Computed values

formula, case, method, remark, result
La-doped polar orthorhombic HfO2 (Pca2₁) with La on 12.5% of cation sites and charge-compensating vacancies on 3.12% of O sites, "(001) film, equibiaxial strain -2%, one SQS realization, cell contents Hf28La4O62", DFT (r2SCAN), not checked against measurements; the polar phase is strongly distorted, "direction-averaged clamped-strain static permittivity 23.7; out-of-plane static relative permittivity of the film, strain-clamped 25.7; one third of the trace of the optical dielectric tensor 4.67; static dielectric constant for E ∥ a (long axis), clamped cell 22.0; ε22(0), electronic plus ionic, at fixed strain 23.4; polar-axis (c) static dielectric constant, strain-clamped 25.7"
polar orthorhombic (Pca21) ZrO2 with uncompensated vacancies on 3.12% of the O sites, "(111) film at +2% biaxial strain, Zr32O62 cell", r²SCAN+rVV10, not checked against measurements, "direction-averaged clamped-strain static permittivity 27.5; out-of-plane static relative permittivity of the film, strain-clamped 26.3; one third of the trace of the optical dielectric tensor 5.51; static dielectric constant for E ∥ a (long axis), clamped cell 22.8; ε22(0), electronic plus ionic, at fixed strain 29.2; polar-axis (c) static dielectric constant, strain-clamped 30.4"
t-phase Hf0.5Zr0.5O2 (P42/nmc) with 6.25% Ga (cation-site basis) and 1.56% compensating O vacancies (O-site basis), "-1% biaxial strain relative to the polar phase's (111) plane, lowest-energy orientation for this phase, one Hf15Zr15Ga2O63 SQS cell", DFT (r2SCAN), "the same calculation in r2SCAN+rVV10 missed its lab check; the tetragonal cell is distorted, and is tetragonal only on average", direction-averaged clamped-strain static permittivity 38.8; clamped static out-of-plane κ for a fourfold axis about 55° to the film normal 36.7; minimum principal value of the static relative permittivity tensor at fixed strain 19.0; intermediate principal static dielectric constant (strain-clamped) 41.9; largest principal static dielectric constant at fixed strain 55.6
"polar orthorhombic ZrO2 whose cation sites are 12.5% Gd and 6.25% Ge, with 3.12% of the O sites vacant to compensate", "σ = 0, single SQS configuration, Zr26Gd4Ge2O62", DFT (LDA), the polar phase is strongly distorted, "direction-averaged clamped-strain static permittivity 29.6; static dielectric constant for E ∥ a (long axis), clamped cell 21.7; ε22(0), electronic plus ionic, at fixed strain 27.6; polar-axis (c) static dielectric constant, strain-clamped 39.5"
tetragonal (P42/nmc) HfO2 with Si on 6.25% of the cation sites, "clamped to the polar phase's (111) plane at -3% biaxial strain, in its own lowest orientation, one quasi-random Hf30Si2O64 cell", DFT (LDA), "the same calculation in r2SCAN+rVV10 missed its lab check; the tetragonal cell is distorted, and is tetragonal only on average", direction-averaged clamped-strain static permittivity 21.6; clamped static out-of-plane κ for a fourfold axis about 55° to the film normal 20.8; minimum principal value of the static relative permittivity tensor at fixed strain 17.5; intermediate principal static dielectric constant (strain-clamped) 20.9; largest principal static dielectric constant at fixed strain 26.5
"monoclinic Hf0.5Zr0.5O2, space group P21/c, with Ge substituted on 3.12% of the cation sublattice", "σ = 0, single SQS configuration, Zr16Hf15GeO64", DFT (r2SCAN), -, direction-averaged clamped-strain static permittivity 19.0; minimum principal value of the static relative permittivity tensor at fixed strain 15.9; intermediate principal static dielectric constant (strain-clamped) 19.5; largest principal static dielectric constant at fixed strain 21.6
"polar orthorhombic Hf0.5Zr0.5O2 whose cation sites are 3.12% Y and 3.12% Sc, with 1.56% of the O sites vacant to compensate", "σ = 0, single SQS configuration, Hf15Zr15YScO63", DFT (r2SCAN), -, "direction-averaged clamped-strain static permittivity 23.3; static dielectric constant for E ∥ a (long axis), clamped cell 20.3; ε22(0), electronic plus ionic, at fixed strain 24.8; polar-axis (c) static dielectric constant, strain-clamped 24.9"
"monoclinic (P21/c) HfO2 with Zr on 75% of the cation sites, with the dopants filling adjacent cation planes in turn, normal to the polar phase's c axis", "stress-free, Zr24Hf8O64 cell", DFT (LDA), -, direction-averaged clamped-strain static permittivity 19.0; minimum principal value of the static relative permittivity tensor at fixed strain 15.5; intermediate principal static dielectric constant (strain-clamped) 19.7; largest principal static dielectric constant at fixed strain 21.7
Lu-doped polar orthorhombic ZrO2 (Pca2₁) with Lu on 12.5% of cation sites and charge-compensating vacancies on 3.12% of O sites, "σ = 0, single SQS configuration, Zr28Lu4O62", hybrid DFT (HSE06), the polar phase is strongly distorted, "direction-averaged clamped-strain static permittivity 28.1; static dielectric constant for E ∥ a (long axis), clamped cell 21.9; ε22(0), electronic plus ionic, at fixed strain 26.5; polar-axis (c) static dielectric constant, strain-clamped 35.9"
N-doped tetragonal (P42/nmc) Hf0.5Zr0.5O2 with N on 9.38% of anion sites and charge-compensating O vacancies on 4.69% of O sites, "σ = 0, single SQS configuration, Hf16Zr16O55N6", r²SCAN+rVV10, this method missed its lab check, direction-averaged clamped-strain static permittivity 35.7; minimum principal value of the static relative permittivity tensor at fixed strain 22.7; intermediate principal static dielectric constant (strain-clamped) 34.8; largest principal static dielectric constant at fixed strain 49.6
periodic (101) heterostructure of rutile-structured TiO2 and SnO2, "layers alternately 2 and 1 cation planes thick, stress-free, space group P21/c, axes in the ideal rutile setting, mechanically clamped single-domain response at 0 K", DFT (LDA), the same calculation in r2SCAN+rVV10 missed its lab check; the rutile cell can't hold a distortion that may lower it; undoped rutile TiO2 comes out much too soft, average static dielectric constant 45.0; out-of-plane εs 31.2; a-axis static dielectric constant 43.4; static dielectric constant along b 56.2; static relative permittivity along the c axis 35.3
Mg-doped polar orthorhombic Hf0.5Zr0.5O2 (Pca2₁) with Mg on 3.12% of cation sites and charge-compensating vacancies on 1.56% of O sites, "(001) film, equibiaxial strain 0%, one SQS realization, cell contents Zr16Hf15MgO63", r²SCAN+rVV10, not checked against measurements, "direction-averaged clamped-strain static permittivity 22.8; out-of-plane static relative permittivity of the film, strain-clamped 24.5; one third of the trace of the optical dielectric tensor 4.83; static dielectric constant for E ∥ a (long axis), clamped cell 19.8; ε22(0), electronic plus ionic, at fixed strain 24.2; polar-axis (c) static dielectric constant, strain-clamped 24.5"
Sr-doped polar orthorhombic Hf0.75Zr0.25O2 (Pca2₁) with Sr on 3.12% of cation sites and charge-compensating vacancies on 1.56% of O sites, "σ = 0, single SQS configuration, Hf23Zr8SrO63", hybrid DFT (HSE06), -, "direction-averaged clamped-strain static permittivity 21.9; static dielectric constant for E ∥ a (long axis), clamped cell 19.4; ε22(0), electronic plus ionic, at fixed strain 23.0; polar-axis (c) static dielectric constant, strain-clamped 23.3"
anatase TiO2 supercell of 8 formula units with 1 Sc substituting for Ti and 1 F for O, "lowest arrangement found, stress-free, space group Cmm2, the ideal anatase cell's axes a ≤ b, single domain at 0 K and fixed strain", DFT-PBEsol, the same calculation in r2SCAN+rVV10 missed its lab check, average static dielectric constant 51.0; a-axis static dielectric constant 51.9; static dielectric constant along b 76.3; static relative permittivity along the c axis 24.7
m-HfO2 (space group P21/c) with uncompensated oxygen vacancies at 3.12% of oxygen sites, fully relaxed Hf32O62 supercell, DFT-PBEsol, not checked against measurements, direction-averaged clamped-strain static permittivity 18.6; one third of the trace of the optical dielectric tensor 5.49; minimum principal value of the static relative permittivity tensor at fixed strain 15.2; intermediate principal static dielectric constant (strain-clamped) 19.3; largest principal static dielectric constant at fixed strain 21.3
monoclinic P21/c ZrO2 with 6.25% cation-site Cd doping and 3.12% of O sites vacant for charge compensation, "σ = 0, single SQS configuration, Zr30Cd2O62", r²SCAN+rVV10, -, direction-averaged clamped-strain static permittivity 19.3; minimum principal value of the static relative permittivity tensor at fixed strain 16.5; intermediate principal static dielectric constant (strain-clamped) 20.2; largest principal static dielectric constant at fixed strain 21.1
"polar orthorhombic ZrO2 whose cation sites are 12.5% Al and 6.25% Ti, with 3.12% of the O sites vacant to compensate", "σ = 0, single SQS configuration, Zr26Al4Ti2O62", hybrid DFT (HSE06), the polar phase is strongly distorted, "direction-averaged clamped-strain static permittivity 25.3; static dielectric constant for E ∥ a (long axis), clamped cell 21.0; ε22(0), electronic plus ionic, at fixed strain 26.4; polar-axis (c) static dielectric constant, strain-clamped 28.4"
"monoclinic ZrO2, space group P21/c, with Ge substituted on 18.8% of the cation sublattice", "σ = 0, single SQS configuration, Zr26Ge6O64", DFT (r2SCAN), the monoclinic phase is strongly distorted, direction-averaged clamped-strain static permittivity 19.7; minimum principal value of the static relative permittivity tensor at fixed strain 16.1; intermediate principal static dielectric constant (strain-clamped) 19.6; largest principal static dielectric constant at fixed strain 23.6
monoclinic P21/c Hf0.5Zr0.5O2 with 6.25% cation-site Sc doping and 1.56% of O sites vacant for charge compensation, "+2% biaxial strain relative to the polar phase's (001) plane, lowest-energy orientation for this phase, one Hf15Zr15Sc2O63 SQS cell", DFT (r2SCAN), not checked against measurements, "direction-averaged clamped-strain static permittivity 18.6; static out-of-plane κ at fixed strain, long and twofold axes in the film plane 20.7; one third of the trace of the optical dielectric tensor 4.65; minimum principal value of the static relative permittivity tensor at fixed strain 16.0; intermediate principal static dielectric constant (strain-clamped) 19.0; largest principal static dielectric constant at fixed strain 20.8"
polar orthorhombic (Pca21) ZrO2 with Sr on 6.25% of the cation sites and compensating vacancies on 3.12% of the O sites, "(111) film at 0% biaxial strain, one quasi-random Zr30Sr2O62 cell", DFT (r2SCAN), not checked against measurements, "direction-averaged clamped-strain static permittivity 26.6; out-of-plane static relative permittivity of the film, strain-clamped 28.0; one third of the trace of the optical dielectric tensor 4.90; static dielectric constant for E ∥ a (long axis), clamped cell 23.2; ε22(0), electronic plus ionic, at fixed strain 26.7; polar-axis (c) static dielectric constant, strain-clamped 29.8"
m-ZrO2 (space group P21/c) with substitutional Y at 6.25% and Ge at 3.12% of cation sites plus charge-compensating vacancies at 1.56% of O sites, "σ = 0, single SQS configuration, Zr29Y2GeO63", DFT (r2SCAN), -, direction-averaged clamped-strain static permittivity 19.7; minimum principal value of the static relative permittivity tensor at fixed strain 16.7; intermediate principal static dielectric constant (strain-clamped) 20.5; largest principal static dielectric constant at fixed strain 22.0
Sb-doped polar orthorhombic ZrO2 (Pca2₁) with Sb on 12.5% of cation sites and charge-compensating vacancies on 3.12% of O sites, "σ = 0, single SQS configuration, Zr28Sb4O62", DFT-PBEsol, -, "direction-averaged clamped-strain static permittivity 30.9; static dielectric constant for E ∥ a (long axis), clamped cell 25.4; ε22(0), electronic plus ionic, at fixed strain 31.9; polar-axis (c) static dielectric constant, strain-clamped 35.3"
monoclinic P21/c HfO2 with 6.25% cation-site Sc doping and 1.56% of O sites vacant for charge compensation, "+2% biaxial strain relative to the polar phase's (001) plane, lowest-energy orientation for this phase, one Hf30Sc2O63 SQS cell", r²SCAN+rVV10, not checked against measurements, "direction-averaged clamped-strain static permittivity 17.0; static out-of-plane κ at fixed strain, long and twofold axes in the film plane 19.1; one third of the trace of the optical dielectric tensor 4.53; minimum principal value of the static relative permittivity tensor at fixed strain 14.5; intermediate principal static dielectric constant (strain-clamped) 17.4; largest principal static dielectric constant at fixed strain 19.2"
t-phase Hf0.5Zr0.5O2 (P42/nmc) with 6.25% La (cation-site basis) and 1.56% compensating O vacancies (O-site basis), "-1% biaxial strain relative to the polar phase's (111) plane, lowest-energy orientation for this phase, one Hf15Zr15La2O63 SQS cell", r²SCAN+rVV10, "this method missed its lab check; the tetragonal cell is distorted, and is tetragonal only on average", direction-averaged clamped-strain static permittivity 52.2; clamped static out-of-plane κ for a fourfold axis about 55° to the film normal 43.6; minimum principal value of the static relative permittivity tensor at fixed strain 21.6; intermediate principal static dielectric constant (strain-clamped) 43.1; largest principal static dielectric constant at fixed strain 92.0
t-phase Hf0.5Zr0.5O2 (P42/nmc) with 6.25% Sb (cation-site basis) and 1.56% compensating O vacancies (O-site basis), "σ = 0, single SQS configuration, Hf15Zr15Sb2O63", hybrid DFT (HSE06), "the same calculation in r2SCAN+rVV10 missed its lab check; the tetragonal cell is distorted, and is tetragonal only on average", direction-averaged clamped-strain static permittivity 34.2; minimum principal value of the static relative permittivity tensor at fixed strain 22.6; intermediate principal static dielectric constant (strain-clamped) 37.1; largest principal static dielectric constant at fixed strain 42.8
"Hf0.5Zr0.5O2 (T phase, P42/nmc symmetry)", "0% biaxial strain relative to the polar phase's (001) plane, lowest-energy orientation for this phase, one Hf16Zr16O64 SQS cell", DFT (r2SCAN), the same calculation in r2SCAN+rVV10 missed its lab check, "direction-averaged clamped-strain static permittivity 82.6; strain-clamped static relative permittivity normal to the film, fourfold axis perpendicular to the film normal 117.8; minimum principal value of the static relative permittivity tensor at fixed strain 17.3; intermediate principal static dielectric constant (strain-clamped) 111.7; largest principal static dielectric constant at fixed strain 118.7"
Hf0.5Zr0.5O2 (Pca2₁) doped with Ti at 3.12% of the cation sublattice, "σ = 0, single SQS configuration, Zr16Hf15TiO64", DFT (LDA), -, "direction-averaged clamped-strain static permittivity 23.7; static dielectric constant for E ∥ a (long axis), clamped cell 21.0; ε22(0), electronic plus ionic, at fixed strain 26.2; polar-axis (c) static dielectric constant, strain-clamped 23.9"
La-doped polar orthorhombic Hf0.75Zr0.25O2 (Pca2₁) with La on 6.25% of cation sites and charge-compensating vacancies on 1.56% of O sites, "σ = 0, single SQS configuration, Hf23Zr7La2O63", DFT (LDA), -, "direction-averaged clamped-strain static permittivity 22.7; static dielectric constant for E ∥ a (long axis), clamped cell 20.3; ε22(0), electronic plus ionic, at fixed strain 24.3; polar-axis (c) static dielectric constant, strain-clamped 23.6"
polar orthorhombic (Pca21) ZrO2 with Yb on 6.25% of the cation sites and compensating vacancies on 1.56% of the O sites, "stress-free, one quasi-random Zr30Yb2O63 cell", DFT (LDA), -, "direction-averaged clamped-strain static permittivity 24.7; static dielectric constant for E ∥ a (long axis), clamped cell 20.9; ε22(0), electronic plus ionic, at fixed strain 26.1; polar-axis (c) static dielectric constant, strain-clamped 27.1"
CaTiO3 crystallized in a perovskite lattice, "(001) film at +2% biaxial strain, space group Pmn21, pseudocubic axes a ≤ b, single domain at 0 K and fixed strain", DFT (LDA), "the same calculation in r2SCAN+rVV10 missed its lab check; the cell is polar, so this may be a frozen ferroelectric's response; r2SCAN+rVV10 overestimates undoped CaTiO3's permittivity", average static dielectric constant 84.8; out-of-plane static dielectric constant 72.8; a-axis static dielectric constant 90.7; static dielectric constant along b 90.7; static relative permittivity along the c axis 72.8
rutile cell of 8 TiO2 formula units with 2 Ti replaced with Al and 1 O atom removed, "minimum-energy arrangement among those tried, cell and ions relaxed to zero stress, Cm, a ≤ b along the undistorted rutile axes, single-domain state, fixed cell, 0 K", DFT-PBEsol, the same calculation in r2SCAN+rVV10 missed its lab check; a lower form of the rutile cell exists; undoped rutile TiO2 comes out much too soft, average static dielectric constant 45.3; a-axis static dielectric constant 29.1; static dielectric constant along b 29.1; static relative permittivity along the c axis 77.6
"polar orthorhombic HfO2 whose cation sites are 3.12% La and 3.12% Sc, with 1.56% of the O sites vacant to compensate", "σ = 0, single SQS configuration, Hf30LaScO63", DFT (r2SCAN), -, "direction-averaged clamped-strain static permittivity 22.1; static dielectric constant for E ∥ a (long axis), clamped cell 19.9; ε22(0), electronic plus ionic, at fixed strain 23.3; polar-axis (c) static dielectric constant, strain-clamped 23.2"